According to r2SCAN+rVV10, CsLiCl2 in C2/c has a percentage lattice strain Δa/a at 1% volume dilatation of 0.28, a Δb/b (%) per 1% ΔV/V of 0.51 and a percent c-axis strain at 1% volumetric strain of 0.22.